Computed values

crystal & symmetry & system & method & remark & result \\
\hline
indium gallium zinc oxide (InGaZnO$_4$) & No. 10 & Hg replacing Ga ($\mathrm{Hg_{Ga}}$), Ga and Zn ordered in rows, charge 0, spin 1/2, about Cs symmetry, nucleus: O with 2 Zn at 1.94 Å, 1 Ga at 2.02 Å and 1 Hg at 2.20 Å, 2.72 Å from the atom with the most spin & HSE06 & - & isotropic hyperfine parameter a for ¹⁷O -19.2 MHz; A$_{dip}$(¹⁷O) (A∥ = A$_{iso}$ + 2A_dip) -22.7 MHz; ¹⁷O nuclear quadrupole coupling e²Qq/h -2.98 MHz; quadrupolar asymmetry parameter η$_Q$ 0.00; net unpaired spin inside the atomic Voronoi polyhedron 0.130 electrons; N$_s$↑ − N$_s$↓ in the atom's PAW sphere 0.003 electrons \\
diamond cubic Si & No. 227 & O-vacancy pair ($\mathrm{O_{i}}$–$\mathrm{Va_{Si}}$), charge -1, spin 1/2, about C2v symmetry, nucleus: O with 2 Si at 1.68 Å, part of the defect, 3.05 Å from the atom with the most spin & DD-PBE0 on HSE06 geometries & - & isotropic hyperfine parameter a for ¹⁷O 6.96 MHz; A$_{dip}$(¹⁷O) (A∥ = A$_{iso}$ + 2A_dip) -0.99 MHz; ¹⁷O nuclear quadrupole coupling e²Qq/h -6.61 MHz; net unpaired spin inside the atomic Voronoi polyhedron 0.023 electrons \\
amorphous indium zinc oxide (In:Zn = 5:1 in atomic ratio) with interstitial oxygen & - & at a site where it rests at charge 0 as a peroxide ion, with O bonded to Zn at 1.98 Å, Zn at 2.05 Å, In at 2.22 Å, and O bonded to Zn at 2.01 Å, In at 2.42 Å, In at 2.44 Å, Fermi level at the conduction band minimum, against ½O2 & HSE06 (relaxed in HSE06) & a learned potential made the glass; not checked against measurements, and a related check on crystals missed; one site in one model & defect formation energy E^f[X^q] for q = 0 0.61 eV; defect formation energy E^f[X^q] for q = -1 0.70 eV \\
Nb & No. 229 & vacancy-mediated Co diffusion, substituting for Nb, as a complex with a vacant Nb site & optB86b-vdW on r2SCAN geometries & the same calculation in r2SCAN missed its lab check on differences between solutes & diffusion activation energy at the equilibrium vacancy concentration 4.02 eV; activation energy of diffusion at a fixed vacancy concentration 1.22 eV \\
low-cristobalite SiO$_2$(101) (single-silanol coverage: 4.9 nm⁻²) & - & band of the bend of OH bonded to Si (mixed with the motion of the slab's own bonds; the lower in wavenumber of 2 such; one mode per cell) at the reacting site before the step O-SiH2I* + H2O → O-SiH2(OH)* + HI (earlier: SiH2I2 binds at O-H and loses I as HI), cell covering 1.6 square nanometres & r2SCAN+rVV10 & not checked against measurements; less sure, as it couples to atoms that were held & IR band intensity per simulation cell (electric field along the surface normal) 6.0 km/mol \\
Cs single atom on pristine 1T-phase PtSe$_2$ monolayer, free-standing & - & - & HSE06+rVV10 on r2SCAN+rVV10 geometries & not checked against measurements; may not be converged & E$_b$ for penetration through the sheet, from the landing site 6.39 eV \\
Cu_i in amorphous HfAl$_2$O$_5$ & - & charge state +1, E$_F$ at midgap, averaged over the lowest-energy site of each cell & r²SCAN & not checked against measurements; a learned potential made the glass; the glass settled further in some cells & insertion energy relative to bulk Cu 0.83 eV; solution energy relative to a free Cu atom -3.06 eV \\
a-InGaZnO (In:Ga:Zn = 2:1:2) & - & O atom (bonded to 3 In and 1 Zn; to 2 In and 2 Zn without the defect; 2.84 Å from the defect) at interstitial H (charge -1; as H on metal; nearest metals Zn at 1.7 Å, In at 1.8 Å, In at 2.4 Å, In at 3.1 Å and Zn at 3.6 Å) & LAK on r2SCAN geometries & such values missed their lab check; a learned potential made the glass; usually not the lowest form at this charge & electric quadrupole coupling constant C_Q of the O-17 nucleus 3.02 MHz \\
interstitial B inside the layer in free-standing monolayer 2H-WS2 & - & - & HSE06 & the same atoms are lower as another defect; such sites, shapes and spins missed their lab check & total spin magnetization for charge state +1 0.0 μ_B; nearest-neighbour B–S distance in charge state +1 1.72 angstrom; net Bader charge of B in the +1 charge state 0.79 e; total spin magnetization for charge state 0 1 μ_B; nearest-neighbour B–S distance in charge state 0 1.82 angstrom; net Bader charge of B in the 0 charge state 0.90 e \\
t-phase ZrO$_2$ (P42/nmc) with 12.5% Gd (cation-site basis) and 3.12% compensating O vacancies (O-site basis) & - & on a (001) polar-phase template at 0% epitaxial strain, in its own energetically favored orientation, one Zr$_{28}$Gd$_4$O$_{62}$ quasirandom configuration & GGA-PBEsol & not checked against measurements; the tetragonal cell is distorted, and is tetragonal only on average & short lattice constant of the pseudocubic cell 5.099 angstrom; intermediate pseudo-cubic cell parameter 5.118 angstrom; largest of the three pseudocubic cell lengths 5.279 angstrom \\
free-standing ($\bar{1}$01) slab of monoclinic (P21/c) ZrO$_2$ with 8 cation layers & - & biaxial strain ε = +1.5%, bare surfaces & HSE06 on r2SCAN+rVV10 geometries & not checked against measurements; the k-mesh can miss a band edge & two-surface average ionization energy (IE) 7.30 eV; electron affinity χ (two-surface average) 1.82 eV; theoretical band gap (counting any surface states) 5.48 eV \\
the gas-phase dissociative electron attachment e⁻ + SiFClI → SiFCl⁻ + I & - & - & PBE0-D3(BJ)//ωB97X-D3(BJ) & not checked against measurements & reaction threshold energy from thermochemistry at 0 K 0.62 eV \\
COOH* dissociation to COH* + O* at the (10$\bar{1}$5) surface of ruthenium & - & - & harmonic transition-state theory on r2SCAN+rVV10//rev-vdW-DF2 & the same calculation in rev-vdW-DF2 missed its lab check on barriers & log10 of the forward rate constant in s⁻¹ at 200 °C 2.4; log10 of the forward rate constant in s⁻¹ at 300 °C 4.2; log10 of the forward rate constant in s⁻¹ at 400 °C 5.4; log10 of the reverse rate constant in s⁻¹ at 300 °C, per site at unit coverages -2.4 \\
the aqueous cleavage of the Si-O bond of Si(CH3)3-OSiH3 (a cluster model of a low-k organosilicate) by water (helped by H2PO4⁻) & - & 3 further explicit waters, etchant at 1 mol/L, direct path with no adduct & ωB97M-V/SMD//B3LYP-D4 & this method missed its lab check & effective activation Gibbs energy at 25 °C (maximum rise above the lowest preceding minimum, reactants included) 128.6 kJ mol⁻¹; log10 of the Eyring rate constant per bond (s⁻¹) at 25 °C and 1 M etchant -9.7; log k$_2$ (Eyring, per bond, k$_2$ in M⁻¹ s⁻¹, 25 °C, infinite dilution) -9.7 \\
MoF3 adsorbed on Mo/Si-terminated tetragonal MoSi2(110) & - & - & rev-vdW-DF2 & - & ΔZPVE on adsorption 0.03 eV; q$_{ads}$ (Bader) -0.79 e; ΔWF on adsorption, 1.25 nm² per adsorbate 1.00 eV; highest unscaled harmonic adsorbate frequency ω$_{max}$ 600 cm⁻¹ \\
O atom at the Mo/Ta coincidence interface with Mo(110) ∥ bcc Ta(110) & - & one impurity atom per 0.63 nm², near-coincidence match of 9:8 surface cells, in-plane rotation 19.5°, misfit accommodated by straining the tantalum 1.1% and 1.1% & GGA-PBEsol & the same calculation in r2SCAN missed its lab check; an idealized interface, with no sites tried inside the Ta; an atom of the conductor has entered the other material & Rice-Wang change in work of separation per solute atom, solute on the Ta fracture surface (negative if embrittling) -2.51 eV \\
amorphous Si$_2$N$_2$O with surface coverages of 1.7 nm⁻² for NH$_2$, 3.4 nm⁻² for OH and 3.4 nm⁻² for NH & - & reaction C3H9OSi* + H* → C3H10OSi at a full inhibitor layer of (dimethylamino)trimethylsilane (bound by SiMe3(NMe2) + H* → SiC3H9* + C2H7N; 2.5 per nm²), cell footprint 1.18 nm² & transition-state theory on HSE06-D3(BJ)//r2SCAN+rVV10 & r2SCAN+rVV10 missed its lab check on layers' densities and losses; an upper limit; from a constrained structure, not a true saddle; its edge-sharing tetrahedra may be unusually reactive; one patch of a glass that a learned potential made; the loss may only thin the layer; the slab has a lower form; with estimated vibrations & log10 of the net rate per site in s⁻¹ at 150 °C, ignoring competing reactions -31.7; log10 of the net rate per site in s⁻¹ at 250 °C, ignoring competing reactions -23.1; log10 of the net rate per site in s⁻¹ at 350 °C, ignoring competing reactions -17.2; log10 of the net rate per site in s⁻¹ at 450 °C, ignoring competing reactions -12.9 \\
Mo(110) with 0.9 O per nm² on its terrace & - & etch step *Mo + *O → MoO(g) (the Mo is an adatom, and takes O from the terrace), 1.12 nm² cell & transition-state theory on RPBE//r2SCAN+rVV10 & not checked against measurements; a higher saddle may lie on the way; the products lie above the transition state & log10 of the first-order rate constant k (s⁻¹) for crossing the barrier at 25 °C -3.4; log10 of the first-order rate constant k (s⁻¹) for crossing the barrier at 250 °C 3.5; log10 of the first-order rate constant k (s⁻¹) for crossing the barrier at 600 °C 7.1 \\
Ta & Im-3m & free-standing 1.82 nm thick (100) film, 11 atomic layers, 300 K, current along [001] & PBEsol on rescaled r2SCAN geometries & not checked against measurements & ballistic-limit G/W (chemical potential shift Δμ = -0.2 eV) 34.6 G₀/nm; ballistic-limit G/W (chemical potential shift Δμ = -0.1 eV) 34.0 G₀/nm; ballistic-limit G/W (chemical potential shift Δμ = +0.1 eV) 24.8 G₀/nm; ballistic-limit G/W (chemical potential shift Δμ = +0.2 eV) 23.0 G₀/nm \\
clean anatase TiO$_2$(101) surface & - & ordered monolayer of the carboxylic acid C3H6O2 (R-COOH → RCOO* + H*, R = ethyl, H* on a surface anion), molecules packed at 2.58 per nm², 1 to a cell & rev-vdW-DF2 & this kind of calculation missed its lab check & adlayer thickness from the outermost atom of the uncoated surface to that of the adsorbates, disregarding hydrogen 3.1 angstrom \\
Ir(111)-(2×2)-O (θ = 1/4, fcc sites) & - & Al atom (in CH3AlCl; bonded to Cl and C, and to O and 2 Ir of the surface) of reacted AlMe2Cl (split into CH3AlCl (on Ir and O) and CH3 (on O)), θ = 0.98 nm⁻² & r2SCAN on r2SCAN+rVV10 geometries & other products may be lower & ground-state QTAIM charge of Al 2.33 e; Q$_{Bader}$ of Al (final state, incl. core-hole charge) 2.05 e; adsorbate Bader electron gain in the core-hole state (overstates charge transfer) 1.13 \\
gas-phase dissociative ionization e⁻ + AcOEt → CH3CH2OCO⁺ + CH3 + 2 e⁻ & - & parent molecule: ethyl acetate & PBE0-D3(BJ)//ωB97X-D3(BJ) & - & reaction threshold energy from thermochemistry at 0 K 10.99 eV \\
amorphous In-Ga-Zn oxide (In:Ga:Zn = 5:1:6) & - & In atom (neighbours O at 2.04, 2.09, 2.09 and 2.12 Å; nearest metal Zn at 3.02 Å; 2.4 Å from the defect) at an O vacancy (charge +2; the missing O was bonded to 2 In and 2 Zn; nearest metals Zn at 2.0 Å, Zn at 2.4 Å, In at 2.4 Å, In at 2.7 Å and Zn at 3.0 Å) & LAK on r2SCAN geometries & such values missed their lab check, which had only other elements; a learned potential made the glass & ¹¹⁵In quadrupolar coupling constant C_Q -305 MHz; η$_Q$ 0.75 \\
a-In-Zn-O (cation ratio In:Zn = 2:1) & - & Zn atom (bonded to 4 O; 2.18 Å from the defect) at interstitial H (charge -1; as a hydroxyl; nearest metals Zn at 2.2 Å, In at 2.6 Å, Zn at 2.9 Å, In at 3.1 Å and In at 3.1 Å) & r²SCAN & such values missed their lab check; a learned potential made the glass; the structure isn't a minimum in HSE06; it may ionize in a larger cell; metals trap two of the electrons, and in HSE06 such forms are almost never as stable as charge +1; includes a lasting rearrangement of the glass & C_Q(⁶⁷Zn) 31.1 MHz; η$_Q$ 0.54 \\